First-principles data

crystal, case, functional, remark, result
"methylated amorphous SiO2 (a model of SiOCH), with 2.8 Si-CH3 and 1.4 OH per nm²", "reaction O-[C3H9Si]* + TaCl5 → O-TaCl4* + [C3H9Si]Cl at a full inhibitor layer of (dimethylamino)trimethylsilane (bound by SiMe3(NMe2) + H* → SiC3H9* + C2H7N; 0.7 per nm²), 1.45 nm² cell", r2SCAN+rVV10, not checked against measurements; one patch of a glass that a learned potential made; the slab may have a lower form, transition-state energy (relative to the separated reactants) 1.18 eV; activation barrier (from the adsorbed state) 1.70 eV; reaction energy (from the separated reactants to the adsorbed products) -0.73 eV; reaction energy (from the separated reactants to the separated products) -0.18 eV
W(110) (clean surface), "reaction [C2H6N]* + AlMe3 → Me* + [C2H6N]AlMe2 (AlMe3 = trimethylaluminium) at a full inhibitor layer of bis(dimethylamino)dimethylsilane (bound by SiMe2(NMe2)2 → SiC4H12N* + C2H6N*; 1.3 per nm²), 1.48 nm² cell", optB88-vdW//r2SCAN+rVV10, "not checked against measurements; from a constrained structure, not a true saddle", transition-state energy (relative to the separated reactants) -0.52 eV